Simulation summary

Crystal, System, Functional, Result
gas-phase ligand exchange GaF3 + Si(CH3)3(N(CH3)2) → Ga(N(CH3)2)F2 + SiF(CH3)3, -, ωB97X-D3(BJ), Ga-N distance (new bond in the first product) 1.79 Å; Ga-N Mayer bond order (new bond in the first product) 1.23; Hirshfeld charge on the Ga in the first product 0.70 e; Si-F distance (new bond in the second product) 1.62 Å; Si-F Mayer bond order (new bond in the second product) 1.07; Hirshfeld charge on the Si in the second product 0.45 e
TS of Ga-N bond scission in GaF2(H2O)-NHGa(OH)2(H2O) (GaN cluster model) via acid hydrolysis by H3O⁺ in aqueous solution, "3 further explicit waters, etchant at 1 mol/L, hydrolysis; at this point: Ga-N breaks and H transfer", B3LYP-D4/C-PCM, Ga-N distance (bond to the leaving group) 2.924 Å; magnitude of the imaginary frequency 171 cm-1
TS of Ga-N bond scission in GaCl2(H2O)-NHGa(OH)2(H2O) (GaN cluster model) via acid hydrolysis by H3O⁺ in aqueous solution, "3 further explicit waters, etchant at 1 mol/L, hydrolysis; at this point: Ga-N breaks", B3LYP-D4/C-PCM, Ga-N distance (bond to the leaving group) 3.279 Å; magnitude of the imaginary frequency 58 cm-1